Calculated properties

ordered Cd₀.₈Zn₀.₂Se₀.₁S₀.₇Te₀.₂ [C2] | GGA-PBEsol | E_form -0.56 eV atom⁻¹
AgAu₃Hg₄Se₄ [P-1] | SOGGA (remark: doubtful: it includes the strain energy of another functional's geometry) | E_form -0.02 eV atom⁻¹
Cd₅ZnS₄Te₂ [Pmm2] | GGA-PBEsol | E_form -0.52 eV atom⁻¹
HfTiRh2Si2 [Pmn21] | HSE | E_form -1.18 eV atom⁻¹
YZrBi [I4/mmm] | GGA-PBEsol | E_form -0.65 eV atom⁻¹
Ba2Y2O5 [C2/m] | r²SCAN | E_form -3.41 eV atom⁻¹
ordered ZnS₀.₄Se₀.₂Te₀.₄ [Cm] | GGA-PBEsol | E_form -0.59 eV atom⁻¹
SrV3O8 [C2/m] | HSE (remark: doubtful: it includes the strain energy of another functional's geometry) | E_form -2.67 eV atom⁻¹
TiMnIrSn [F-43m] | GGA-PBEsol | E_form -0.43 eV atom⁻¹
lead metaantimonate (PbSb₂O₆) [P-31m] | r²SCAN | E_form -1.63 eV atom⁻¹
Cr₈N [P4₂/mnm] | OFR2 (remark: doubtful: it includes the strain energy of another functional's geometry) | E_form -0.05 eV atom⁻¹
Fe₂CoB₂ [P4/mbm] | r²SCAN (remark: doubtful) | E_form -0.24 eV atom⁻¹
MgSc₂SnO₆ [P-3m1] | DFT-LDA (remark: doubtful: it includes the strain energy of another functional's geometry) | E_form -2.85 eV atom⁻¹
BeZn₃S₄ [I-42m] | GGA-PBEsol | E_form -0.89 eV atom⁻¹
Ge₂Si [P2₁] | DFT-LDA (remark: doubtful: it includes the strain energy of another functional's geometry) | E_form 0.14 eV atom⁻¹
CPb₃ [Pmmn] | PET-OMat-S (machine-learned potential) | E_form 0.83 eV atom⁻¹
BeP2 [C2/c] | HSE (remark: doubtful: it includes the strain energy of another functional's geometry) | E_form -0.40 eV atom⁻¹
HfSn₃Te₄ [I4mm] | r²SCAN (remark: doubtful: it includes the strain energy of another functional's geometry) | E_form -0.16 eV atom⁻¹
lanthanum disilicate (La₂Si₂O₇) [P4₃2₁2] | GGA-PBEsol | E_form -3.22 eV atom⁻¹
Li₂SnPb₃Cl₁₀ [P1] | MACE-MPA-0 (machine-learned potential) (remark: doubtful: it relaxed to a cell whose proportions differ from the given one's by over 8%) | E_form -1.38 eV atom⁻¹
V₁₁Ru [Immm] | r²SCAN | E_form -0.13 eV atom⁻¹
Zn3TeS2 [Cmc21] | OFR2 (remark: doubtful: it includes the strain energy of another functional's geometry) | E_form -0.73 eV atom⁻¹
NbMo₂SSe₅ [Cm] | r²SCAN+D3(BJ) | E_form -0.88 eV atom⁻¹
ZnInNO [Pca2₁] | MACE-MPA-0 (machine-learned potential) | E_form -0.75 eV atom⁻¹